Simulation summary

antiparallel bilayer of MoSi2N4 in AbBcBbA AcCbCcA stacking, sites lettered from the bottom, anions in capitals by rev-vdW-DF2 (remark: not checked against measurements; sensitive to the choice of valence shells) -> energy relative to AbBcBbA BaAcAaB stacking 73.01 meV per unit cell, d_int (distance between the layers' facing atomic planes) 3.456 Å
antiparallel bilayer of WSi2N4 in AbBcBbA CbBaBbC stacking, sites lettered from the bottom, anions in capitals by DFT-LDA (remark: not checked against measurements) -> energy relative to AbBcBbA BaAcAaB stacking 40.28 meV per unit cell, d_int (distance between the layers' facing atomic planes) 3.187 Å, interlayer shear mode (SM) frequency for rigid layers 5.6 1/cm, rigid-layer breathing mode frequency 19.6 1/cm